NaIrS₂ (space group #164), neutral Li interstitial (Liᵢ), 36-atom cell, from the pure elements by r²SCAN+D3(BJ)+SOC -> energy of formation 0.80 eV